DFT results

ThCr2Si2-type SrPd2Sb2, ε_biax = -0.75% in the (001) plane by DFT (r2SCAN) -> density of states within about 0.2 eV of the Fermi level 0.357 states/eV per atom
C1 Ta1 Zr1 (R3m) by MS2 -> density of states within about 0.2 eV of the Fermi level 0.610 states/eV per atom, mean Fermi velocity 4.157 10⁵ m/s
Co2 Sn1 Zr1 (Fm-3m), in the TiCo2Sn lattice by DFT (r2SCAN) -> density of states within about 0.2 eV of the Fermi level 0.186 states/eV per atom, mean Fermi velocity 5.197 10⁵ m/s, spin polarisation near the Fermi level 99.88 %, shear modulus (Hill average) 117.4 GPa, Young's modulus (Hill average) 304.3 GPa, elastic constant C11 371.2 GPa
yttrium nickel borocarbide (I4/mmm) by SCAN -> density of states within about 0.2 eV of the Fermi level 0.470 states/eV per atom
Ni1 Sb1 Se4 (P2/m), biaxially strained by +2.25% in the (001) plane, cell otherwise fixed by DFT-PBEsol -> density of states within about 0.2 eV of the Fermi level 0.489 states/eV per atom, energy relative to the unstrained cell 7.564 meV/atom, mean in-plane stress, positive in tension 2.533 GPa
AuCu3-type ScGa3 by DFT-PBE -> density of states within about 0.2 eV of the Fermi level 0.438 states/eV per atom, shear modulus (Hill average) 36.82 GPa, Young's modulus (Hill average) 94.61 GPa, elastic constant C11 127.1 GPa, elastic constant C12 46.38 GPa, elastic constant C44 34.63 GPa
SnSeTe (P63mc) by DFT-PBEsol -> density of states within about 0.2 eV of the Fermi level 0.590 states/eV per atom
Ni3 Sn4 (C2/m), ε_biax = -0.8% in the (010) plane by AM05 -> density of states within about 0.2 eV of the Fermi level 0.403 states/eV per atom
Al2 As1 Ga3 Sb4 (R3m) by DFT-PBE (remark: doubtful) -> density of states within about 0.2 eV of the Fermi level 0.029 states/eV per atom
Pt3Ga (Pm-3m), on the lattice of Fe3Ga by DFT-PBEsol -> density of states within about 0.2 eV of the Fermi level 0.412 states/eV per atom, mean Fermi velocity 4.851 10⁵ m/s
thallium monoselenide (P6_3/mmc), ε_biax = +1% in the (0001) plane by DFT (r2SCAN) -> density of states within about 0.2 eV of the Fermi level 0.519 states/eV per atom, mean Fermi velocity 5.642 10⁵ m/s, mean in-plane stress, positive in tension 0.301 GPa
Al1 In1 Sb2 (Cm), ε_biax = +0.5% in the (100) plane by LDA (VWN) -> density of states within about 0.2 eV of the Fermi level 0.448 states/eV per atom
C2 Hf3 N2 Zr1 (C2/m), ε_biax = -2.4% in the (001) plane by DFT-PBE -> density of states within about 0.2 eV of the Fermi level 0.241 states/eV per atom, mean in-plane stress, positive in tension -14.70 GPa
Cd2 Se1 Te1 (P4/mmm), at p = 1.5 GPa by DFT (r2SCAN) -> density of states within about 0.2 eV of the Fermi level 0.270 states/eV per atom, mean Fermi velocity 4.234 10⁵ m/s, shear modulus (Hill average) 29.47 GPa, Young's modulus (Hill average) 77.17 GPa, elastic constant C11 102.1 GPa, elastic constant C12 57.17 GPa
Cu1 Si2 Zr1 (P4/nmm), ε_biax = -1% in the (001) plane by revPBE -> density of states within about 0.2 eV of the Fermi level 0.400 states/eV per atom
O4 V1 W1 (I-4m2) by DFT (r2SCAN) -> density of states within about 0.2 eV of the Fermi level 0.334 states/eV per atom